Computed values

We ran SevenNet-l3i5 (machine-learned potential) on ZrLa2N2S2 in P-6m2 and found that its volume is 20.8 Å³/atom.